Simulation summary

## phosphorus substituting for carbon with added hydrogen close to the interface of SiO₂ with the (0001) and (000-1) faces of 4H-SiC, 3.8 Å into the 4H-SiC from interface 1, the Si face, (0001), of 4H-SiC against SiO2
r2SCAN results
remark: one site in one model; the passivant doesn't stay bonded at the defect; not checked against measurements
Eb (positive = bound) vs. H_i at 7.0 Å depth in 4H-SiC, EF = E_VBM of 4H-SiC: -0.23 eV
binding energy of H (positive for bound) referenced to the H interstitial 7.0 Å deep in 4H-SiC, EF at midgap of 4H-SiC: 0.43 eV
binding energy of H (positive for bound) referenced to the H interstitial 7.0 Å deep in 4H-SiC, EF at the conduction-band minimum of 4H-SiC: 0.61 eV